Simulation summary

r2SCAN+U gives LiRuWO6 (P-421m) a magnetic moment of 0.00 μB/atom.

r²SCAN gives La4GdS4Cl (C2/m, monoclinic) a magnetic moment of 0.00 μB/atom.

r2SCAN+rVV10 predicts that RbTc2O3F3 (Fdd2, orthorhombic) has a magnetic moment of 0.00 μB/atom.

r2SCAN+U predicts that α-PbO2-type MnF2 has a magnetic moment of 0.00 μB/atom.